Computed values

| crystal | space group | case | theory | Q_Bader(Ba), q = +1 [e] | Q_Bader(Ba), q = -1 [e] | Q_Bader(Ba), q = -3 [e] |
|---|---|---|---|---|---|---|
| Aurivillius-phase SrBi₂Ta₂O₉ | Cmc2₁ | point defect Ba_Ta | r²SCAN | 1.59 | 1.55 | 1.54 |